Sn2GeSi in P3m1, #156 by PBEsol → bulk modulus B 52 GPa
Al3Ba3SiGe2 in R32, #155 by MACE-MPA-0 (machine-learned potential) → bulk modulus B 40 GPa